Computed values

r²SCAN molecular dynamics run on aluminum (111) (clean starting surface, added bromine coverage 3.6 nm⁻²), recoil ejection of AlBr from the surface, kick along the outward normal to the group AlBr as a whole, which has 6 Al-Al bonds to the surface and whose Al lies 2.35 Å below the highest atom, 0.83 nm² cell at 0 K, one trajectory after a recoil of 2.862 eV finished: kinetic energy of the AlBr along the normal (at 23.44 fs) = 2.73 eV, kinetic energy of the AlBr along the normal (at 46.82 fs) = 2.32 eV, kinetic energy of the AlBr along the normal (at 74.09 fs) = 1.61 eV, kinetic energy of the AlBr along the normal (at 105.25 fs) = 0.92 eV, kinetic energy of the AlBr along the normal (at 152 fs) = 0.42 eV, kinetic energy of the AlBr along the normal (at 222.13 fs) = 0.23 eV
LAK on r²SCAN geometries run on amorphous In-Ga-Zn-O (In:Ga:Zn = 2:1:2), Zn atom (bonded to 4 O; 3.64 Å from the defect) at an O vacancy with one H 3.5 Å away (charge -1; as H on metal; the missing O was bonded to 1 In, 1 Ga and 1 Zn; the metals nearest to the vacant site are Zn at 1.7 Å, In at 1.9 Å, In at 2.4 Å, Zn at 3.3 Å and In at 3.4 Å) (remark: such values missed their lab check; a learned potential made the glass; it may ionize in a larger cell; metals trap two of the electrons, and in HSE06 such forms are almost never as stable as charge +1) finished: quadrupole coupling C_Q of ⁶⁷Zn = 26.2 MHz
RPBE on rescaled rev-vdW-DF2 geometries run on Sc substituting for one Si atom in the top layer of the Co/Si-terminated CoSi2(110) surface (remark: the same calculation in rev-vdW-DF2 missed its lab check on pure metals) finished: substitution energy (Sc taken from solid Sc, Si returned to solid Si) = -0.56 eV, segregation energy (from the like site 3.8 Å deep, negative if this site is favored) = -0.87 eV
hybrid DFT (HSE06) run on m-zirconium(IV) oxide, Nb on the Zr site next to Sr on the Zr site, charge 0, spin 1/2, about C1 symmetry, nucleus: O with 1 O at 2.09 Å and 4 Zr at 2.21 to 2.48 Å, 2.09 Å from the atom with the most spin (remark: this charge is never the stable one) finished: isotropic ¹⁷O hyperfine coupling a = -78.6 MHz, axial ¹⁷O hyperfine coupling b (A∥ = a + 2b) = -70.9 MHz, quadrupole coupling eQVzz/h of ¹⁷O = -6.61 MHz, field-gradient asymmetry η = 0.03, net spin on the atom (in its Voronoi cell) = 0.436 electrons, net s spin on the atom (in its PAW sphere) = 0.012 electrons
LC-ωPBE-D3(BJ)/SMD//B3LYP-D4 run on Ti–N bond cleavage in TiF3-NH2 (a cluster model of an oxidized titanium nitride surface) by OH⁻ in aqueous solution, 3 further explicit waters, etchant at 1 mol/L, hydrolysis (remark: this method missed its lab check; the metal has fewer neighbors than in many solids, so may react far more easily than its film; the metal may hold too few waters; ωB97M-V's barriers on metals are below measured ones) finished: Gibbs energy barrier at 25 °C (largest rise from the reactants or any minimum reached first) = 32.0 kJ/mol, log10 of the Eyring rate per bond in s⁻¹ (25 °C, 1 mol/L of etchant) = 7.2
PBEsol on r²SCAN geometries run on rhodium aluminide [Pm-3m, cubic], La diffusing by the vacancy mechanism, on Rh's site, paired with a vacancy of Rh, rich limits set by the pure elements or spontaneous vacancies, ignoring other compounds (remark: the same calculation in r2SCAN missed its lab check; may not be converged with the cell's size; an upper bound; diffusion in real samples may be far faster) finished: activation energy of diffusion with equilibrium vacancies (Rh-rich) = 4.66 eV, activation energy of diffusion with equilibrium vacancies (Al-rich) = 2.73 eV
r²SCAN on HSE06 geometries run on cubic Y2O3 [Ia-3], Al on Y's site next to interstitial H, charge +2, spin 1/2, on the Y site with 6 O at a mean 2.28 Å, about C1 symmetry, nucleus: O with 1 Al at 1.82 Å and 3 Y at 2.37 to 2.60 Å, 2.83 Å from the atom with the most spin (remark: in a test radical the isotropic part was over 25% off the all-electron value) finished: isotropic ¹⁷O hyperfine coupling a = -10.7 MHz, axial ¹⁷O hyperfine coupling b (A∥ = a + 2b) = -11.5 MHz
DFT (LDA) run on perovskite SrTiO3 with 2 Ba for Sr and 2 Hf for Ti in 8 formula units, one quasi-random cell, stress-free, space group Cc, pseudocubic axes a ≤ b ≤ c (remark: not checked against measurements) finished: lattice constant a = 3.926 Å, lattice constant b = 3.926 Å, lattice constant c = 3.937 Å, volume per formula unit = 60.67 Å³, mean bond angle at the anions that join octahedra = 167.5 degrees, largest deviation of a cell angle from 90° = 0.2 degrees
DFT (r2SCAN) run on InN (P63mc) with Te on 2.78% of the N sites (8.9×10²⁰ cm⁻³), periodic array of neutral dopants, at the undoped r2SCAN lattice, no spin-orbit coupling (remark: not checked against measurements) finished: band velocity relative to the undoped band's (corrected for the array's band folding, at the Fermi surface) = 1, spectral weight kept by the unfolded band (at the Fermi surface) = 94 %, share of the band on Te (at the Fermi surface) = 1.3 %, share of the band on the replaced atom before doping (at the Fermi surface) = 1.7 %
rev-vdW-DF2 run on amorphous InGaZnO4 with 6.9 OH per nm², band of the Ga-O stretch of OH bonded to Ga and Mo (one mode per cell) at the reacting site after the step O-H* + MoO2Cl2 → O-MoO2Cl* + HCl, 1.2 nm² cell (remark: such values missed their lab check in r2SCAN+rVV10; one small patch, and a learned potential made the glass; the product may have lower forms) finished: harmonic wavenumber = 558 cm-1
B3LYP-D4/C-PCM with no outer waters run on aqueous-phase [Ce(C2O4)2(H2O)5], capped square antiprismatic, singlet, ligand bound by 4 carboxyl O; ligand, in any protonation state: oxalate finished: highest harmonic wavenumber = 3832 cm-1
LAK on r²SCAN geometries run on Se-substituted cubic BN (F-43m) ([Se] = 2.7×10²¹ cm⁻³, 3.12% of N sites), periodic array of neutral dopants, at the undoped r2SCAN lattice, no spin-orbit coupling (remark: not checked against measurements) finished: calculated band gap of the undoped host = 5.528 eV
RPBE//rev-vdW-DF2 run on ethylcyclopentadienyl on the Rh(100) surface, 1.16 nm² cell (remark: not checked against measurements) finished: mean formation energy per adsorbate (0.9 per nm², against CH4(g) and H2(g)) = 6.72 eV, mean formation energy per adsorbate (1.7 per nm², against CH4(g) and H2(g)) = 6.92 eV, mean formation energy per adsorbate (2.6 per nm², against CH4(g) and H2(g)) = 7.25 eV, mean formation energy per adsorbate (3.4 per nm², against CH4(g) and H2(g)) = 7.81 eV
PBEsol ΔSCF on r²SCAN+rVV10 geometries run on pristine Cu(111), C atom (bonded to 3 H and O; one of 3 alike) of intact adsorbed Si(nPr)(OMe)3, coverage 0.67 per nm² (remark: not checked against measurements) finished: core-level C 1s binding-energy shift (relative to C bonded to 3 H and O in gaseous Si(nPr)(OMe)3, a mean over 3 such atoms, after adding the adsorbate-free surface's work function) = -0.80 eV
hybrid DFT (HSE06) run on c-boron nitride, O on the N site next to H at an interstitial site, charge +1, spin 1/2, about C3v symmetry, nucleus: B with 4 N at 1.55 to 1.59 Å, 2.68 Å from the atom with the most spin, mean of 6 alike (remark: this charge is never the stable one; in a test radical the isotropic part was over 25% off the all-electron value) finished: isotropic ¹¹B hyperfine coupling a = 2.54 MHz, axial ¹¹B hyperfine coupling b (A∥ = a + 2b) = 1.08 MHz
r²SCAN+rVV10 run on adsorbed WF6 on bare Au(111), coverage 0.86 per nm², intact (remark: the real surface's reconstruction is left out) finished: shortest nonbonded distance from adsorbate F to surface Au = 2.96 Å, largest change in W-F bond length on adsorption = 0.014 Å
PBEsol ΔSCF on r²SCAN+rVV10 geometries run on α-cristobalite SiO2(101) with 4.9 single silanols per nm², N atom (in C10H31N5Ta; bonded to H, 2 C and Ta) of reacted Ta(NMe2)5 (turned into C10H31N5Ta (with H from the slab, on O)), coverage 0.61 per nm² (remark: not checked against measurements; other products may be lower) finished: core-level N 1s binding-energy shift (relative to N bonded to 2 C and Ta in gaseous Ta(NMe2)5, a mean over 5 such atoms) = 2.08 eV
ωB97M-V/C-PCM//B3LYP-D4 run on In-P bond oxidation in an aqueous medium with H2O2 as the oxidizing agent (InP represented by an In(OH)2(H2O)-PH2 cluster), 1 further explicit water, etchant at 1 mol/L, multistep oxidation (remark: this method missed its lab check; in ωB97M-V/SMD it lies below a neighboring minimum, so is no barrier from that side; includes the metal's uptake of water; the metal may hold too few waters) finished: Gibbs energy of the third transition state relative to the separated reactants (2 H transfers, 25 °C) = -298.1 kJ/mol
DFT (r2SCAN) run on amorphous In-Ga-Zn oxide (In:Ga:Zn = 1:1:2), O vacancy holding two H (charge 0) (remark: not checked against measurements; a learned potential made the glass; with the core hole its sign may differ; some sites include a lasting rearrangement of the glass) finished: initial-state O 1s binding-energy shift (averaged over the O within 4 Å of the defect, relative to the same atoms without it, mean over 8 sites) = 0.03 eV, initial-state O 1s binding-energy shift (averaged over the O within 4 Å of the defect, relative to the same atoms without it, lowest of 8 sites) = -0.06 eV, initial-state O 1s binding-energy shift (averaged over the O within 4 Å of the defect, relative to the same atoms without it, highest of 8 sites) = 0.10 eV, scatter (1σ) of the initial-state O 1s binding-energy shift (among 8 sites, each averaged over the O within 4 Å of the defect, relative to the same atoms without it) = 0.05 eV
RPBE on r²SCAN geometries run on diantimony tritelluride, tellurium recoil atom, tetradymite structure, bonded to 3 Sb, 140-atom cell at 0 K, at r2SCAN+rVV10's lattice, kicked about 3° off the line of one of its bonds, away from that neighbour, 86° from pointing at a bonded neighbour, 122° from the c axis, on a line that passes 1.2 Å from the Te atom 3.7 Å ahead, one trajectory after a recoil of 11.9 eV (remark: not checked against measurements) finished: potential energy over the perfect crystal's (at the trajectory's highest frame) = 8.92 eV
G0W0@ωB97X-D3(BJ)//ωB97X-D3(BJ) run on gaseous Si(OEt)2, name: diethoxosilicon finished: binding energy of occupied level 13 (counted from the highest, with levels of like energy grouped) = 17.7 eV
HISS run on interstitial H in amorphous In-Ga oxide (In:Ga = 1:2), mean over sites (remark: a learned potential made the glass; not checked against measurements; some of its traps are shallow in r2SCAN, and may ionise in a larger cell) finished: energy as a hydroxyl beside two trapped electrons less that as a hydride (charge -1) = -0.19 eV
PBEsol (partly with r²SCAN force constants) + T-matrix and Boltzmann transport run on zinc telluride, As on the Te site, charge -1, no free-carrier scattering, 1e20 defects/cm³ (remark: the same calculation in r2SCAN missed its lab check on dopants that give free carriers; the defect's scattering is probably a little low) finished: mean phonon-defect scattering rate from the force-constant change alone (0.5 THz) = 0.0067 ns⁻¹, mean phonon-defect scattering rate from the force-constant change alone (1 THz) = 0.40 ns⁻¹, mean phonon-defect scattering rate from the force-constant change alone (1.5 THz) = 7.8 ns⁻¹, mean phonon-defect scattering rate from the force-constant change alone (2 THz) = 5.3 ns⁻¹
DFT (r2SCAN) run on C-doped BAs (F-43m, 6.25% of As sites substituted, 2.3×10²¹ cm⁻³), periodic array of neutral dopants, at the undoped r2SCAN lattice, no spin-orbit coupling (remark: the same calculation in HSE06 missed its lab check) finished: calculated change in the band gap (undoped host with as many holes in jellium) = 0.038 eV, optical effective mass (undoped host with as many holes in jellium) = 0.381 m_e, unscreened plasma energy (undoped host with as many holes in jellium) = 2.87 eV
r²SCAN+rVV10//rev-vdW-DF2 run on reaction Ir(hfac)(CO)2* → Ir(CO)2* + hfac* on Ir(111) precovered with 11.2 Al per nm², 1.61 nm² cell, hfac: hexafluoroacetylacetonate (remark: the same calculation in rev-vdW-DF2 missed its lab check on clean surfaces' barriers; the surface itself rearranges; the search may have missed a lower arrangement of the layer; the saddle is mainly another motion than the bond's breaking; further bonds break past the saddle) finished: energy of the transition state relative to the gas-phase reactant = -6.30 eV
DFT (r2SCAN) run on Ni-Al compound Ni2Al3 [P-3m1, trigonal], Nb on the Ni site finished: magnetic moment of Nb = 0 μB, relaxation volume = 16.0 Å³, shortest Nb-Al distance = 2.54 Å, shortest Nb-Ni distance = 2.66 Å
ωB97M-V/SMD//B3LYP-D4 run on Si(SiH3)3-Br + OH⁻ (Si-Br cleavage in water, cluster model of halogen-etched Si), 1 further explicit water, etchant at 1 mol/L, direct path with no adduct (remark: this method missed its lab check; no saddle was found, so a constrained structure stands in for it; with so few waters the separated reactants lie too high, so the etchant seems too reactive) finished: electronic energy of the transition state relative to the separated reactants (Si-O forms, Si-Br breaks and H transfer) = -19.1 kJ/mol
PBEsol on r²SCAN geometries run on hafnium diboride [P6/mmm, hexagonal], Si on the Hf site (remark: not checked against measurements; may not be converged with the cell's size) finished: solution energy (against bulk Si and bulk Hf) = 6.10 eV
r²SCAN-D4/SMD//B3LYP-D4 with no outer waters run on aqueous conversion of [Sn(NH3)(OH)(H2O)2]⁺ (distorted seesaw, singlet) to [Sn(NH3)(OH)(H2O)]⁺ (trigonal pyramidal, singlet), balanced by liquid water (remark: not checked against measurements) finished: standard Gibbs energy change at 25 °C = 7.6 kJ/mol
r²SCAN+rVV10 run on chlorinated m-HfO2(-111), Cl areal density 9.2 × 10¹⁴ cm⁻², top Hf atom (originally bonded to 4 O and 3 Cl) carrying 1 CF3COO (the surface has 1 Cl fewer), 1.31 nm² cell (remark: includes the strain of a crowded layer) finished: Bader charge of the Hf atom = 2.56 e, total Bader charge of the ligands = -0.76 e, outward displacement of the Hf atom = 2.72 Å, length of the Hf atom's shortest bond to the surface = 2.08 Å, number of the Hf atom's remaining bonds to the surface = 3
DFT (r2SCAN) run on layered hexagonal (held flat) AlN with Zn on 8.33% of the cation sites and Zr on 8.33% of the cation sites, clamped to the wurtzite phase's (0001) plane at +3% biaxial strain, one quasi-random Al40Zn4Zr4N48 cell (remark: the same calculation in HSE06 missed its lab check) finished: calculated band gap (counting any defect levels) = 2.27 eV
harmonic transition-state theory on rev-vdW-DF2 run on reaction Ru(cymene)(tmm)* → Ru(tmm)* + cymene* on Ru(0001) precovered with 10.1 H per nm², 1.59 nm² cell, cymene: p-cymene, tmm: trimethylenemethane (remark: this method missed its lab check on clean surfaces' barriers; the search may have missed a lower arrangement of the layer; any barrier to entering the layer is left out; DFT didn't follow the whole path; may be too fast, as any rise to the separated fragments isn't counted) finished: log10 of the reaction probability per collision from the gas (300 °C, if the layer doesn't block it) = -2.0